{"formula": "free-standing wurtzite (P6_3mc) AlN(0001) slab with 3 cation layers", "case": "(2×2) surface cell of 33 Å², F⁻ added to the positive face and H⁺ to the negative face, 3 of each", "xc": "r2SCAN+rVV10", "remark": "not checked against measurements", "layer-averaged bond length for cation layer 1 (layer 1 at the positive polar face) [Å]": 1.854, "layer-averaged bond length for cation layer 2 (layer 1 at the positive polar face) [Å]": 1.892, "layer-averaged bond length for cation layer 3 (layer 1 at the positive polar face) [Å]": 1.876}
{"formula": "unsupported (100) nanosheet comprising 6 cationic layers of antipolar Pbca-HfO2", "case": "Miller indices based on a 10.0 × 5.2 × 5.0 Å unit cell, replacement of 3 O with 2 N, 1 such per 26 Å² cell on each surface", "xc": "r2SCAN+rVV10", "remark": "not checked against measurements", "average bond length d_avg in cation layer 1 from the surface (mean of both sides of the slab) [Å]": 2.069, "average bond length d_avg in cation layer 2 from the surface (mean of both sides of the slab) [Å]": 2.115, "average bond length d_avg in cation layer 3 from the surface (mean of both sides of the slab) [Å]": 2.133}
{"formula": "freestanding corundum-type Ga2O3 (α phase, R-3c) nanosheet with (0001) faces and a thickness of 5 cation layers", "case": "Miller indices referred to a 5.0 × 5.0 × 13.4 Å cell, clean surface", "xc": "r2SCAN+rVV10", "remark": "not checked against measurements", "average bond length d_avg in cation layer 1 from the surface (mean of both sides of the slab) [Å]": 1.891, "average bond length d_avg in cation layer 2 from the surface (mean of both sides of the slab) [Å]": 1.988, "average bond length d_avg in cation layer 3 from the surface (mean of both sides of the slab) [Å]": 1.992}
{"formula": "4-cation-layer free-standing (100) slab of α-PbO2-structured SnO2 (Pbcn)", "case": "Miller indices referred to a 4.7 × 5.7 × 5.2 Å cell, clean surface", "xc": "r2SCAN+rVV10", "remark": "not checked against measurements", "average bond length d_avg in cation layer 1 from the surface (mean of both sides of the slab) [Å]": 2.022, "average bond length d_avg in cation layer 2 from the surface (mean of both sides of the slab) [Å]": 2.060}